Formula; Space group; Case; Functional; Remark; Result
zinc blende gallium(III) arsenide; #216; substitutional Cu impurity at the Ga site, total magnetization (μB): 2 for q = 0, 1 for q = -1; HSE06; "from an extrapolated curve; such barriers missed their lab check, and real ones can be far lower"; ΔE_b for hole capture, q = -1 (classical, from potential energy curves along the configuration coordinate) 0.08 eV
α-aluminium oxide; -; substitutional N impurity at the O site adjacent to an O vacancy, spin-polarized, total moment 0 μB at charge state +3 and 1 μB at charge state +2, not the lowest-energy structure but a metastable one at charge state +2; r²SCAN; "it has rearranged away from the named sites; one vibration describes it poorly; such barriers missed their lab check, and real ones can be far lower"; ΔE_b for hole capture, q = +2 (classical, from potential energy curves along the configuration coordinate) 1.18 eV
monoclinic indium gallium zinc oxide (InGaZnO4); #10; substitutional Mg impurity at the Zn site adjacent to an In vacancy, cation-ordered structure, In site coordinated by 6 O, average distance 2.19 Å, total magnetic moment 1 μB for q = -2 and 0 μB for q = -3; HISS; "the same atoms are lower as another defect; the pair isn't bound at some charges; from an extrapolated curve; such barriers missed their lab check, and real ones can be far lower"; ΔE_b for hole capture, q = -3 (classical, from potential energy curves along the configuration coordinate) 0.14 eV
baddeleyite (zirconium oxide); -; substitutional Pd impurity at the Zr site, spin-polarized, total moment 2 μB at charge state +2 and 1 μB at charge state +1, not the lowest-energy structure but a metastable one at charge state +1; HSE06; "the same atoms are lower as another defect; the host also self-traps holes; such barriers missed their lab check, and real ones can be far lower"; ΔE_b for hole capture, q = +1 (classical, from potential energy curves along the configuration coordinate) 0.08 eV
ordered Hf0.5Zr0.5O2; #7; substitutional Sc impurity at the Hf site adjacent to an O vacancy, O position, neighbour shell 2 Hf + 2 Zr averaging 2.19 Å, spin moment 1 μB at q = -2, 0 μB at q = -3, metastable at q = -3; HISS; "the pair isn't bound at some charges; such barriers missed their lab check, and real ones can be far lower"; "electron capture barrier E_b (classical, CCD, initial charge state q = -2) 0.11 eV; electron capture barrier from Marcus theory (initial charge state -2) 0.11 eV"
wurtzite aluminium nitride; -; substitutional C impurity at the Al site, spin-polarized, total moment 1 μB at charge state -2 and 0 μB at charge state -3, not the lowest-energy structure but a metastable one at charge state -3; HSE06; "it has rearranged away from the named sites; one charge is never the lowest (negative U); one vibration describes it poorly; such barriers missed their lab check, and real ones can be far lower"; "electron capture barrier E_b (classical, CCD, initial charge state q = -2) 0.87 eV; electron capture barrier from Marcus theory (initial charge state -2) 0.22 eV; Marcus barrier for hole capture in charge state -3 2.05 eV"
MgO; Fm-3m; Re on Mg's site, net spin 1 μB at charge 0 and 0 μB at charge -1; r²SCAN; such barriers missed their lab check, and real ones can be far lower; "electron capture barrier E_b (classical, CCD, initial charge state q = 0) 0.01 eV; electron capture barrier from Marcus theory (initial charge state 0) 0.01 eV"
antiferrodistortive strontium titanium oxide; -; substitutional Co impurity at the Ti site, total magnetization (μB): 4 for q = -1, 3 for q = -2; r²SCAN; "the spin is unsure; a lower electronic state was found; a real capture probably passes through an excited state; depends on the cell's size; may include a distortion of the host itself; such barriers missed their lab check, and real ones can be far lower"; "electron capture barrier E_b (classical, CCD, initial charge state q = -1) 0.01 eV; electron capture barrier from Marcus theory (initial charge state -1) 0.01 eV; Marcus barrier for hole capture in charge state -2 0.12 eV"
rutile stannic oxide; #136; substitutional Ca impurity at the Sn site, total magnetization (μB): 1 for q = -1, 0 for q = -2; r²SCAN; "from an extrapolated curve; such barriers missed their lab check, and real ones can be far lower"; ΔE_b for hole capture, q = -2 (classical, from potential energy curves along the configuration coordinate) 0.02 eV
diamond cubic Si; Fd-3m; Bi on Si's site next to Pt on Si's site, net spin 0 μB at charge +1 and 1 μB at charge 0; r²SCAN; "the spin is unsure; the carrier changes its orbital on the way; from an extrapolated curve; such barriers missed their lab check, and real ones can be far lower"; "electron capture barrier E_b (classical, CCD, initial charge state q = +1) 0.31 eV; electron capture barrier from Marcus theory (initial charge state +1) 0.15 eV; Marcus barrier for hole capture in charge state 0 0.05 eV"
wurtzite GaN; P63mc; B on Ga's site next to Ca on Ga's site, net spin 1 μB at charge 0 and 0 μB at charge -1; HSE06; such barriers missed their lab check, and real ones can be far lower; "electron capture barrier E_b (classical, CCD, initial charge state q = 0) 0.75 eV; electron capture barrier from Marcus theory (initial charge state 0) 0.70 eV; Marcus barrier for hole capture in charge state -1 0.03 eV"
β-trisilicon tetranitride; -; substitutional Ti impurity at the Si site adjacent to a H interstitial defect, spin-polarized, total moment 1 μB at charge state 0 and 0 μB at charge state -1, not the lowest-energy structure but a metastable one at charge state 0; DD-r²SCAN; "a lower electronic state was found; one vibration describes it poorly; such barriers missed their lab check, and real ones can be far lower"; electron capture barrier E_b (classical, CCD, initial charge state q = 0) 0.03 eV
wurtzite zinc(II) oxide; #186; substitutional Sn impurity at the Zn site, total magnetization (μB): 0 for q = +2, 1 for q = +1; HISS; "from an extrapolated curve; such barriers missed their lab check, and real ones can be far lower"; "electron capture barrier E_b (classical, CCD, initial charge state q = +2) 0.01 eV; electron capture barrier from Marcus theory (initial charge state +2) 0.02 eV"
rutile titania; #136; substitutional Rh impurity at the Ti site, total magnetization (μB): 1 for q = 0, 0 for q = -1; DD-r²SCAN; "depends on the cell's size; the host also self-traps holes; such barriers missed their lab check, and real ones can be far lower"; "ΔE_b for hole capture, q = -1 (classical, from potential energy curves along the configuration coordinate) 0.17 eV; Marcus barrier for hole capture in charge state -1 0.15 eV"
monoclinic hafnium dioxide; #14; substitutional Si impurity at the Hf site adjacent to a substitutional W impurity at the Hf site, spin-polarized, total moment 2 μB at charge state 0 and 1 μB at charge state -1, not the lowest-energy structure but a metastable one at charge state -1; DD-r²SCAN; "from an extrapolated curve; such barriers missed their lab check, and real ones can be far lower"; electron capture barrier E_b (classical, CCD, initial charge state q = 0) 0.00 eV
α-quartz silicon dioxide; #154; substitutional As impurity at the Si site adjacent to a substitutional C impurity at the O site, total magnetization (μB): 0 for q = +1, 1 for q = 0; r²SCAN; "it has rearranged away from the named sites; the same atoms are lower as another defect; such barriers missed their lab check, and real ones can be far lower"; "electron capture barrier E_b (classical, CCD, initial charge state q = +1) 2.12 eV; electron capture barrier from Marcus theory (initial charge state +1) 1.85 eV; ΔE_b for hole capture, q = 0 (classical, from potential energy curves along the configuration coordinate) 0.14 eV; Marcus barrier for hole capture in charge state 0 0.10 eV"
C; Fd-3m; As on C's site next to interstitial H, net spin 0 μB at charge +2 and 1 μB at charge +1; DD-r²SCAN; "the pair isn't bound at some charges; from an extrapolated curve; such barriers missed their lab check, and real ones can be far lower"; electron capture barrier E_b (classical, CCD, initial charge state q = +2) 0.72 eV
zinc blende gallium(III) phosphide; -; substitutional Os impurity at the Ga site, total magnetization (μB): 0 for q = +1, 1 for q = 0; HISS; "from an extrapolated curve; such barriers missed their lab check, and real ones can be far lower"; electron capture barrier E_b (classical, CCD, initial charge state q = +1) 1.75 eV
beta-gallia; #12; substitutional Ta impurity at the Ga site, Ga site type: 6 × O at mean 2.00 Å, spin polarization 0 μB at q = +2 and 1 μB at q = +1; HSE06; "from an extrapolated curve; such barriers missed their lab check, and real ones can be far lower"; "electron capture barrier E_b (classical, CCD, initial charge state q = +2) 0.12 eV; electron capture barrier from Marcus theory (initial charge state +2) 0.12 eV"
c-indium sesquioxide; -; substitutional Na impurity at the In site, In site type: 6 × O at mean 2.18 Å, spin polarization 1 μB at q = -1 and 0 μB at q = -2; r²SCAN; "one charge is never the lowest (negative U); the host also self-traps holes; from an extrapolated curve; such barriers missed their lab check, and real ones can be far lower"; "ΔE_b for hole capture, q = -2 (classical, from potential energy curves along the configuration coordinate) 0.07 eV; Marcus barrier for hole capture in charge state -2 0.05 eV"
4H-carborundum; -; substitutional Mg impurity at the Si site adjacent to a native C interstitial, quasi-cubic (k) Si site, total magnetic moment 0 μB for q = +2 and 1 μB for q = +1, metastable configuration for q = +2; DD-r²SCAN; "it has rearranged away from the named sites; the same atoms are lower as another defect; such barriers missed their lab check, and real ones can be far lower"; "ΔE_b for hole capture, q = +1 (classical, from potential energy curves along the configuration coordinate) 0.01 eV; Marcus barrier for hole capture in charge state +1 0.01 eV"
cuprite dicopper oxide; -; H interstitial defect, spin-polarized, total moment 1 μB at charge state 0 and 0 μB at charge state -1, not the lowest-energy structure but a metastable one at charge state 0; r²SCAN; "one vibration describes it poorly; the carrier changes its orbital on the way; from an extrapolated curve; such barriers missed their lab check, and real ones can be far lower"; electron capture barrier E_b (classical, CCD, initial charge state q = 0) 0.86 eV
A-lanthanum(III) oxide; -; substitutional C impurity at the La site, total magnetization (μB): 1 for q = +2, 0 for q = +1; HSE06; "the same atoms are lower as another defect; such barriers missed their lab check, and real ones can be far lower"; electron capture barrier E_b (classical, CCD, initial charge state q = +2) 1.08 eV
zinc blende cadmium(II) telluride; -; substitutional Os impurity at the Cd site, total magnetization (μB): 1 for q = +1, 2 for q = 0; HSE06; "the spin is unsure; from an extrapolated curve; such barriers missed their lab check, and real ones can be far lower"; "electron capture barrier E_b (classical, CCD, initial charge state q = +1) 0.15 eV; ΔE_b for hole capture, q = 0 (classical, from potential energy curves along the configuration coordinate) 0.58 eV"